Computed values

NbWS2Te2, neutral S-on-Te antisite (next to 2 Nb and 1 W) in a sheet, 36-atom cell; HISS; density of states within about 0.4 eV of the Fermi level 0.269 states/eV per atom
La6PtSe5 in C2/m, (010) surface, 19.1 Å film; r2SCAN+SOC; work function 2.48 eV